Within r²SCAN+rVV10, AuAlGeS$_{4}$ in I$\bar{4}$ is found to have a mass density of 4.75 g cm⁻³, an energy relative to competing phases of 73 meV per atom and a cohesive energy per atom of 4.00 eV per atom.
CaMgZn4 in F-43m was studied in r2SCAN meta-GGA, where its mass density equals 5.05 g cm⁻³, its energy relative to competing phases equals 44 meV per atom, its cohesive energy per atom equals 1.83 eV per atom and its DOS at E$_{F}$ equals 0.34 per eV per atom.
Ti$_{3}$Mo$_{2}$Cd in P$\bar{3}$m1 was studied in r2SCAN meta-GGA, where its mass density equals 7.55 g cm⁻³, its energy relative to competing phases equals 91 meV per atom, its cohesive energy per atom equals 4.43 eV per atom and its DOS at E$_{F}$ equals 0.86 per eV per atom.
CaMgPd$_{5}$ in I$\bar{4}$m2 was studied in r2SCAN meta-GGA, where its mass density equals 8.25 g cm⁻³, its cohesive energy per atom equals 3.99 eV per atom and its DOS at E$_{F}$ equals 0.352 per eV per atom.
ScRh$_{4}$Ir in C2/m was studied in r2SCAN meta-GGA, where its mass density equals 12.41 g cm⁻³, its energy relative to competing phases equals 15 meV per atom, its cohesive energy per atom equals 5.95 eV per atom and its DOS at E$_{F}$ equals 0.77 per eV per atom.
Within r2SCAN meta-GGA, NaTiON in Pmmn is found to have a mass density of 3.19 g cm⁻³ and a cohesive energy per atom of 5.43 eV per atom.
YNiSi in I4$_{1}$md was studied in r2SCAN meta-GGA, where its mass density equals 5.39 g cm⁻³, its energy relative to competing phases equals -24 meV per atom, its cohesive energy per atom equals 5.32 eV per atom and its DOS at E$_{F}$ equals 0.62 per eV per atom.
Within rev-vdW-DF2, Bi$_{2}$HgTe$_{4}$ in R$\bar{3}$m is found to have a mass density of 8.16 g cm⁻³, an energy relative to competing phases of 23 meV per atom and a DOS at E$_{F}$ of 0.04 per eV per atom.
Na$_{2}$Ta$_{2}$O$_{5}$F$_{2}$ in Cm was studied in r2SCAN meta-GGA, where its mass density equals 6.06 g cm⁻³, its energy relative to competing phases equals 33 meV per atom and its cohesive energy per atom equals 6.14 eV per atom. In experiments on Na2Ta2O5F2 (β, C2/m), the density is 6.02 g/cm³ (direct density measurement).
Within r²SCAN+rVV10, ZrCl$_{4}$ in Cmmm is found to have a mass density of 2.92 g cm⁻³, an energy relative to competing phases of 67 meV per atom and a cohesive energy per atom of 4.34 eV per atom. Experiment gives ZrCl4 (P2/c) a cohesive energy of 4.28 eV per atom (heats of formation). Experiment gives ZrCl4 (monoclinic, P2/c) a density of 2.803 g/cm³ (288 K).
TaSeS in P3m1 was studied in DFT-LDA, where its mass density equals 8.49 g cm⁻³ and its DOS at E$_{F}$ equals 0.59 per eV per atom.
KOH·H$_{2}$O in Cm was studied in r²SCAN+rVV10, where its mass density equals 2.00 g cm⁻³, its energy relative to competing phases equals 6 meV per atom and its cohesive energy per atom equals 3.60 eV per atom.
NaCrSe2 in R-3m was studied in r2SCAN meta-GGA, where its mass density equals 4.67 g cm⁻³, its energy relative to competing phases equals -95 meV per atom and its cohesive energy per atom equals 3.51 eV per atom.
Within r²SCAN+D4, ThZrSb$_{2}$Te$_{2}$ in Imm2 is found to have a mass density of 7.84 g cm⁻³, an energy relative to competing phases of 79 meV per atom and a DOS at E$_{F}$ of 0.25 per eV per atom.
CsAu$_{3}$S$_{2}$ in P$\bar{3}$m1 was studied in r2SCAN meta-GGA, where its mass density equals 7.25 g cm⁻³ and its cohesive energy per atom equals 3.38 eV per atom.
AlTeBr$_{3}$Cl$_{4}$ in P6$_{3}$mc was studied in r²SCAN+D4, where its mass density equals 2.78 g cm⁻³.
Zr2TcAl in P4/mmm was studied in r2SCAN meta-GGA, where its mass density equals 6.89 g cm⁻³, its energy relative to competing phases equals -2 meV per atom, its cohesive energy per atom equals 5.82 eV per atom and its DOS at E$_{F}$ equals 0.30 per eV per atom.
Within r2SCAN meta-GGA, TaH$_{2}$ in Fm$\bar{3}$m (nonmagnetic calculation) is found to have a mass density of 13.26 g cm⁻³, a cohesive energy per atom of 4.30 eV per atom and a DOS at E$_{F}$ of 0.346 per eV per atom.
Within r2SCAN meta-GGA, Ag$_{2}$PdO$_{2}$ in Immm is found to have a mass density of 8.63 g cm⁻³, an energy relative to competing phases of 33 meV per atom and a cohesive energy per atom of 3.42 eV per atom.
Within r2SCAN meta-GGA, CoNiBe2 in Fm-3m is found to have a mass density of 6.60 g cm⁻³, a cohesive energy per atom of 4.60 eV per atom and a DOS at E$_{F}$ of 0.33 per eV per atom.
SbOBr in Pnma was studied in r²SCAN+D4, where its mass density equals 4.85 g cm⁻³ and its energy relative to competing phases equals 21 meV per atom.
LiCuGeS$_{3}$ in Cmc2$_{1}$ was studied in r2SCAN meta-GGA, where its mass density equals 3.44 g cm⁻³, its energy relative to competing phases equals 22 meV per atom and its cohesive energy per atom equals 3.74 eV per atom.
RbLuS$_{2}$ in R$\bar{3}$m was studied in r2SCAN meta-GGA, where its mass density equals 5.16 g cm⁻³, its energy relative to competing phases equals -197 meV per atom and its cohesive energy per atom equals 4.85 eV per atom.
Within r2SCAN meta-GGA, Na$_{4}$AgAu in P4/mcc is found to have a mass density of 4.28 g cm⁻³, an energy relative to competing phases of 13 meV per atom, a cohesive energy per atom of 1.91 eV per atom and a DOS at E$_{F}$ of 0.32 per eV per atom.